Calculated properties

the gas-phase silylation ZrCl4 + Si2Cl6 → Zr(SiCl3)Cl3 + SiCl4
functional: ωB97X-D3(BJ)
remark: an atom bridges the metal and another atom in the product
Δ_rS(298 K, 1 bar): 11.3 J/(mol K)
change in zero-point energy on reaction: -0.5 kJ/mol